reaction Al(Me-amd)(CH3)* → Al(CH3)* + Me-amd* on Al/Cu-terminated η2-CuAl(001) (axes b < c < a), Me-amd: N,N'-dimethylacetamidinate | harmonic transition-state theory on r²SCAN+rVV10//rev-vdW-DF2 (remark: the same calculation in rev-vdW-DF2 missed its lab check on barriers; the saddle has no imaginary mode on a rigid slab) | log10 of the forward rate constant in s⁻¹ at 200 °C: 1.6 | log10 of the forward rate constant in s⁻¹ at 300 °C: 3.7 | log10 of the forward rate constant in s⁻¹ at 400 °C: 5.2 | log10 of the reverse reaction rate per site in s⁻¹ at unit coverages and 300 °C: 7.8
F_O defect in melt-quenched amorphous InGaZnO4 (quench rate: 3 K/ps) | DD-PBE0 (remark: a learned potential made the glass; not checked against measurements; some of the neutral vacancies are shallow in r2SCAN, and may ionise in a larger cell) | standard deviation over sites of the Fermi level, counted upwards from the conduction band minimum, at which the ion takes two electrons and parts into a neutral O vacancy and a distant ion (charge +1): 0.21 eV
bare Ir(111) surface, band of the C-C stretch of CH bonded to two C and Pt (mixed with the bend of CH bonded to two C and Pt; the 3rd highest in wavenumber of 3 such; one mode per cell) at the reacting site after the step Pt(MeCp)Me3 → C9H15Pt* + H* (Pt(MeCp)Me3 dissociates at a C-H bond of the ring's methyl), slab model with a cell area of 1.0 nm² | rev-vdW-DF2 (remark: not checked against measurements; the product may have lower forms) | I_IR per cell (E ⊥ surface): 0.0 km/mol
cubic AlSb (F-43m), Ge substituting for Al at the Sb core of a 30° Shockley partial, Burgers vector 1/6⟨112⟩, line along ⟨110⟩, glide plane (111), core structure: glide set, with its core atoms paired along the line, one defect per 17.5 Å of line | r²SCAN (remark: not checked against measurements) | charge transition level ε(+1/0) in the bulk, relative to the VBM: 0.94 eV | charge transition level ε(0/-1) in the bulk, relative to the VBM: 1.29 eV